DFT results

r²SCAN run on BaScGe (P4/nmm) finished: mean Sc spin moment together with the spin it induces in its surroundings = 0.85 μB
r²SCAN+rVV10 run on Cs2PaI5Cl (I4mm) finished: absolute value of the spin moment μS at the Pa site (SOC included) = 0.87 μB
HSE run on CoSb2O3Br2 (P-1) finished: calculated band-gap energy = 3.50 eV
r²SCAN run on RbNp3O9 (Pm) finished: hole effective density of states (Nv) at room temperature = 1.8e+20 cm⁻³, spacing between the uppermost valence band and the next one of like spin = 0.70 eV, separation of the valence-band edges of the two spin channels = 1.30 eV
r²SCAN run on Sc3Au2Al3 (P-62m) finished: magnitude of e²qQ/h at the Al site = 6.87 MHz, position of the highest-frequency peak in the aluminum NQR spectrum = 1.98 MHz
r²SCAN+rVV10 run on Cs2CoVSe4 (Fddd) finished: effective mass of electrons = 7.70 m_e
r²SCAN shifted to the HSE06 gap run on Sr2BiIrO6 (R-3) finished: zero-frequency electronic refractive index = 3.20, high-frequency relative permittivity = 10.3, real part of the complex refractive index at 589 nm = 1.87, double refraction at long wavelengths = 0.378, refractive-index anisotropy at 589 nm = 1.114, energy at which direct absorption first reaches 1 per micrometre = 1.36 eV
r²SCAN+rVV10 run on K2AuP (Cmcm) finished: electron DOS effective mass = 0.40 m_e, effective conduction band density of states (300 K) = 6.4e+18 cm⁻³, energy separation to the next conduction band = 0.66 eV, hole mass = 2.4 m_e, hole DOS effective mass = 3.0 m_e, hole effective density of states (Nv) at room temperature = 1.3e+20 cm⁻³
r²SCAN run on V6MoRu (Amm2) finished: bulk elastic modulus = 224 GPa
r²SCAN run on Ba5Al5Bi (P-6m2) finished: elastic constant C11 = 62.2 GPa, elastic constant C12 = 15.9 GPa, elastic constant C13 = 14.3 GPa, elastic constant C33 = 65.1 GPa, elastic constant C44 = 17.6 GPa
r²SCAN+rVV10 shifted to the HSE06 gap run on GdYH2Br4 (P-6m2) finished: ordinary refractive index at 589 nm = 2.10, refractive index for 589 nm light polarised parallel to the c-axis = 2.02
r²SCAN+rVV10 shifted to the HSE06 gap run on Rb2PbHg2Te4 (C2/m) finished: refractive index for 589 nm light polarised parallel to the c-axis = 3.22, refractive index at 589 nm normal to the bc plane = 3.48, refractive index for 589 nm light polarised parallel to the b-axis = 3.74
r²SCAN run on LiAc2RuO6 (P2_1/c) finished: cell volume per atom = 12.6 Å^3/atom
r²SCAN run on NbV6Mo5 (Cmmm) finished: volume-specific absorption cross-section σ_abs/V of a small sphere in H₂O (400–700 nm) = 10 μm²/μm³, volume-specific absorption cross-section σ_abs/V of a small sphere in H₂O (700–1350 nm) = 4.2 μm²/μm³
r²SCAN run on YAgW2O8 (C2/m) finished: average Bader charge of Ag = 0.75 e, average Bader charge of Y = 2.35 e, average Bader charge of W = 3.07 e, average Bader charge of O = -1.16 e
r²SCAN run on Mg2Ag6Zn (P42/mnm) finished: volume-specific absorption cross-section σ_abs/V of a small sphere in H₂O (400–700 nm) = 22 μm²/μm³, volume-specific absorption cross-section σ_abs/V of a small sphere in H₂O (700–1350 nm) = 0.88 μm²/μm³